At the r²SCAN level, FrBaCl3 (space group I4/mcm) shows an electronic permittivity by r2SCAN of 2.53.
According to r²SCAN, Br6ClGaPb2 (space group P1, no. 1) has an electronic permittivity by r2SCAN of 4.52.
According to r²SCAN, BeO4SiZn (space group I2_12_12_1, no. 24) has an electronic permittivity by r2SCAN of 3.11.
At the r²SCAN level, Br6Li2Sn (space group R-3, no. 148) shows an electronic permittivity by r2SCAN of 3.69.
According to r²SCAN, B3KO14Pb3S2 (space group P3, no. 143) has an electronic permittivity by r2SCAN of 3.04.
At the r²SCAN level, BaF12P2 (space group P-42_1m, no. 113) shows an electronic permittivity by r2SCAN of 1.88.
According to r²SCAN, AlF5Rb2 (space group P4/mmm, no. 123) has an electronic permittivity by r2SCAN of 1.86.
At the r²SCAN level, B3Si (space group P2/m, no. 10) shows an electronic permittivity by r2SCAN of 10.44.
At the r²SCAN level, rhombohedral CsGeCl3 (space group R3m) shows an electronic permittivity by r2SCAN of 3.71.
At the r²SCAN level, Cu2CdSiS4 (space group Pmn21) shows an electronic permittivity by r2SCAN of 6.76.
According to r²SCAN, BeFO3P (space group R3, no. 146) has an electronic permittivity by r2SCAN of 1.76.
According to r²SCAN, CuKSe (space group I4/m, no. 87) has an electronic permittivity by r2SCAN of 6.10.
At the r²SCAN level, Cl6CuK2Rh (space group Fm-3m, no. 225) shows an electronic permittivity by r2SCAN of 8.07.
According to r²SCAN, B2O3 (space group P1, no. 1) has an electronic permittivity by r2SCAN of 2.91.
At the r²SCAN level, AlF4Li (space group I-4m2, no. 119) shows an electronic permittivity by r2SCAN of 1.85.
According to r²SCAN, Ba2CdO2S (space group R3m) has an electronic permittivity by r2SCAN of 4.34.